compound; symmetry; case; method; remark; result
hexagonal Mn2N; P6_3/mmc; (0001) in-plane biaxial strain of +2.4%; PBEsol; -; lowest zone-centre optic mode frequency (negative when imaginary) 168.3 cm-1
tetragonal Cu2MnSiSe4; I-42m; (001) in-plane biaxial strain of -0.8%; r2SCAN; -; lowest zone-centre optic mode frequency (negative when imaginary) 56.20 cm-1
FeSi-type RuSi; P2_13; uniaxial strain ∥ [001]: +1.5%; HSE06; -; lowest zone-centre optic mode frequency (negative when imaginary) 176.7 cm-1
monoclinic Mn2Fe3; C2/m; -; MACE-MPA-0 (machine-learned potential); -; lowest zone-centre optic mode frequency (negative when imaginary) 96.61 cm-1
Cd3Zn2Se4Te; Cm; -; Stillinger-Weber (force field); -; lowest zone-centre optic mode frequency (negative when imaginary) 58.22 cm-1
orthorhombic PbLaAgSeTe2; Cmcm; -; HSE06; -; lowest zone-centre optic mode frequency (negative when imaginary) -30.13 cm-1
hexagonal MoN2; P6_3/mmc; under 20 GPa; PBEsol; -; "lowest zone-centre optic mode frequency (negative when imaginary) 161.6 cm-1; lattice thermal conductivity at 300 K, averaged over x, y and z 168.3 W/(m K); lattice contribution to the thermal conductivity normal to the c axis at 300 K 160.4 W/(m K); κ_L,c(300 K) 184.1 W/(m K); average lattice thermal conductivity of the isotopically pure crystal at 300 K 252.5 W/(m K)"
orthorhombic GaAlBAs3; Imm2; -; PBEsol; -; lowest zone-centre optic mode frequency (negative when imaginary) 74.82 cm-1
monoclinic MgHg5Se2Te4; Cm; under 2 GPa; r2SCAN; -; lowest zone-centre optic mode frequency (negative when imaginary) 11.89 cm-1
rhombohedral MgHg3ZnTe5; R3m; uniaxial strain ∥ [11-20]: +1.2%; MACE-MPA-0 (machine-learned potential); -; lowest zone-centre optic mode frequency (negative when imaginary) 18.92 cm-1
rhombohedral Hg2Zn4S5Se; R3m; (0001) in-plane biaxial strain of -1%; PET-OMat-S (machine-learned potential); -; lowest zone-centre optic mode frequency (negative when imaginary) 22.98 cm-1
trigonal BaScAu2Ga2; P-3m1; -; r2SCAN; -; lowest zone-centre optic mode frequency (negative when imaginary) 58.37 cm-1
rhombohedral PbLa2SnO6; R3; -; MACE-MPA-0+D3(BJ) (machine-learned potential); -; lowest zone-centre optic mode frequency (negative when imaginary) 84.73 cm-1
ZrNi6Al; P4/mmm; at 4 GPa; PBEsol; -; lowest zone-centre optic mode frequency (negative when imaginary) 148.4 cm-1
MgInGa4S8; F-43m; -; PBEsol; -; lowest zone-centre optic mode frequency (negative when imaginary) 66.10 cm-1
Y3Fe2Cd; P4/mmm; -; r2SCAN; doubtful: it relaxed to a cell whose proportions differ from the given one's by over 8%; lowest zone-centre optic mode frequency (negative when imaginary) 54.32 cm-1
trigonal AlAgSeS; P3m1; -; HSE06; -; lowest zone-centre optic mode frequency (negative when imaginary) 15.57 cm-1
monoclinic CuAlSTe; Cc; (001) in-plane biaxial strain of +3%; PBEsol; -; lowest zone-centre optic mode frequency (negative when imaginary) 67.51 cm-1
monoclinic Y2Se3; C2/m; (001) in-plane biaxial strain of -1.5%; PBEsol; -; lowest zone-centre optic mode frequency (negative when imaginary) 75.89 cm-1
tetragonal Cd5S3Se2; I-4m2; -; HSE06; -; lowest zone-centre optic mode frequency (negative when imaginary) 38.84 cm-1
BaAu2P4; Fddd; -1% biaxial strain in the (010) plane; HSE06; -; lowest zone-centre optic mode frequency (negative when imaginary) 22.83 cm-1
tetragonal MgAg2SnSe4; P-42m; -; PET-MAD-S 1.6 (machine-learned potential); -; lowest zone-centre optic mode frequency (negative when imaginary) 32.97 cm-1
InAl2N3; P-3m1; at 3 GPa; r2SCAN; -; "lowest zone-centre optic mode frequency (negative when imaginary) 164.0 cm-1; lattice thermal conductivity at 300 K, averaged over x, y and z 17.42 W/(m K); lattice contribution to the thermal conductivity normal to the c axis at 300 K 18.41 W/(m K); κ_L,c(300 K) 15.43 W/(m K); average lattice thermal conductivity of the isotopically pure crystal at 300 K 17.44 W/(m K)"
SrSn5; P6/mmm; -; HSE06; -; lowest zone-centre optic mode frequency (negative when imaginary) 38.24 cm-1